a mean-field microkinetic model on rev-vdW-DF2 (worse than guessing on published processes) run on thermal ALD of CuAl on Al/Cu-terminated η2-CuAl(001) (axes b < c < a) from [CuI]3, then AlCl3, then H2, doses: 10 Pa for 2 s then 100 Pa for 10 s then 100 Pa for 10 s, with 5 s purges (remark: this model missed its lab check; growth may be false or begin too cold, as the functionals may put it too far downhill; growth from the precursor alone may be false; saturation is unsure, as dense layers rebuild the surface; by-products leave only because the model's crowding weakens their binding; unlimited, CVD-like growth from an endless supply of gas, off the film's composition; growth may be false, as a reactant would probably just condense) finished: net Al growth per cycle at 100 °C = 0.00 atoms/nm², net Cu growth per cycle at 100 °C = 1.3 atoms/nm²
a mean-field microkinetic model on rev-vdW-DF2 (worse than guessing on published processes) run on thermal ALD of RuAl on Al/Ru-terminated RuAl(110) from Ru(EtCp)2, then AlH(CH3)2, doses: 10 Pa for 2 s then 100 Pa for 10 s, with 5 s purges (remark: this model missed its lab check; the model has no sink for the precursor's carbon, so any that stays limits growth; no growth of RuAl, with solid C favoured; that may be false, as this functional puts deposition too far uphill) finished: net Al growth per cycle at 100 °C = 0.00 atoms/nm², net Ru growth per cycle at 100 °C = 0.00 atoms/nm², net Al growth per cycle at 300 °C = 0.00 atoms/nm², net Ru growth per cycle at 300 °C = 0.00 atoms/nm²
a mean-field microkinetic model on RPBE//rev-vdW-DF2 (worse than guessing on published processes) run on thermal ALD of CuAl2 on Al/Cu-terminated θ-CuAl2(101) from Cu(dmap)2, then Al(CH3)2Cl, then H2, doses: 10 Pa for 2 s then 100 Pa for 10 s then 100 Pa for 10 s, with 5 s purges, dmap: 1-dimethylamino-2-propoxide (remark: this model missed its lab check; the precursor already loosens a ligand as it lands; the model has no sink for the precursor's carbon, so any that stays limits growth; saturation is unsure, as dense layers rebuild the surface; growth, off the film's composition, with solid Al2O3 favoured; the co-reactant alone keeps depositing its own metal; not yet steady) finished: net Al growth per cycle at 400 °C = 0.88 atoms/nm², net Cu growth per cycle at 400 °C = 0.26 atoms/nm²
a mean-field microkinetic model on optB88-vdW//rev-vdW-DF2 (worse than guessing on published processes) run on thermal ALD of IrAl on Al/Ir-terminated IrAl(110) from Ir(EtCp)(cod), then AlH(CH3)2, doses: 10 Pa for 2 s then 100 Pa for 10 s, with 5 s purges, cod: 1,5-cyclooctadiene (remark: this model missed its lab check; the model has no sink for the precursor's carbon, so any that stays limits growth; the cycles deposit an excess of the co-reactant's metal, with solid C favoured; the co-reactant alone keeps depositing its own metal; not yet steady) finished: net Al growth per cycle at 400 °C = 82 atoms/nm², net Ir growth per cycle at 400 °C = 0.00 atoms/nm²
a mean-field microkinetic model on rev-vdW-DF2 (worse than guessing on published processes) run on thermal ALD of Al3Ti on Al-terminated Al3Ti(110) from Ti(CH3)2Cp2, then AlH(CH3)2, doses: 10 Pa for 2 s then 100 Pa for 10 s, with 5 s purges (remark: this model missed its lab check; the model has no sink for the precursor's carbon, so any that stays limits growth; the cycles deposit an excess of the co-reactant's metal, with solid C favoured; the co-reactant alone keeps depositing its own metal) finished: net Al growth per cycle at 400 °C = 830 atoms/nm²